compound; space group; method; DOS near EF (about ±0.2 eV) [states/eV per atom]
Ag4CaSb2; R-3m; LDA; 0.177